Computed values

| Compound | Space group | Functional | Calculated bandgap energy [eV] |
|---|---|---|---|
| AsClI2MgZn2 | Pm, no. 6 | hybrid DFT (HSE06) | 2.6 |